Q: What does RPBE ΔSCF on r2SCAN+rVV10 geometries give for a surface Cu atom (bonded to 9 Cu, and to Al of the adsorbate; level with the adsorbate-free surface's top heavy atom; Cu-Cu 2.47 to 2.57 Å, Cu-adsorbate Al 2.83 Å) beside the adsorbed product of the step AlMe3 → AlMe2* + Me* on uncovered (111) face of copper (coverage 1.14 × 10¹⁴ cm⁻²) (remark: its lab check passed, but had no case like this; the product may have lower forms)?
A: The Cu 2p3/2 BE (vs. E_F, one-point calibration to experiment) is 932.62 eV and the XPS chemical shift of Cu 2p3/2 from the substrate component is -0.19 eV.